Computed values

[r²SCAN] W2Ru5Ir (space group Amm2): resistivity times mean free path along worst axis = 12.4 ×10⁻¹⁶ Ω m²
[r²SCAN] Zr2TiZnC (space group P4/mmm): resistivity times mean free path along worst axis = 60.3 ×10⁻¹⁶ Ω m²
[r²SCAN] Zr3CoIr2Ga2Al (space group Amm2): resistivity times mean free path along worst axis = 44.5 ×10⁻¹⁶ Ω m², spin polarisation of current = -7 %
[r2SCAN+rVV10] zirconium vanadium telluride (Zr3VTe8) (space group C2/m, No. 12): resistivity times mean free path along worst axis = 107 ×10⁻¹⁶ Ω m², spin polarisation of current = -49 %
[r²SCAN] LaVSn3 intermetallic (space group P63/mmc, No. 194): resistivity times mean free path along worst axis = 467 ×10⁻¹⁶ Ω m²
[r²SCAN] SrNiAl4Si2 (space group P4/mmm): resistivity times mean free path along worst axis = 31.5 ×10⁻¹⁶ Ω m²
[r²SCAN] LaYRh intermetallic (space group P21/c, No. 14): resistivity times mean free path along worst axis = 37.3 ×10⁻¹⁶ Ω m²
[r²SCAN] SrLa2Zn6 intermetallic (space group P6/mmm, No. 191): resistivity times mean free path along worst axis = 21.1 ×10⁻¹⁶ Ω m²